compound  functional  zirconium-chlorine distance in the activated complex (bond being broken) [Å]  forming Al-Cl bond distance at the TS [Å]  imaginary frequency of the transition state (magnitude, rigid slab) [1/cm]  net Bader charge on the adsorbate in the activated complex [e]  ZPE(TS) − ZPE(reactant state) [eV]
the reaction Al(CH3CH(CH2)CH3)2* + ZrCp2Cl2* → Al(CH3CH(CH2)CH3)2Cl* + ZrCp2Cl* on Al-terminated D023-ZrAl3(110)  rev-vdW-DF2  3.12  2.59  85  -1.02  0.02